Simulation summary

We ran HSE on a Si vacancy near the interface of SiO2 on Si(001) under 1.5% biaxial tension (2.1 Å into Si from interface 1, 4-fold Si-coordinated site) (remark: one site in one model; the defect moves or rebonds away from this site; includes a wider rearrangement of the stack; its rebonding leaves an atom further out short of a bond; this method missed its lab check) and found that its transition level above valence band of Si (0/-1) is 0.63 eV and its transition level below conduction band of Si (0/-1) is 0.25 eV.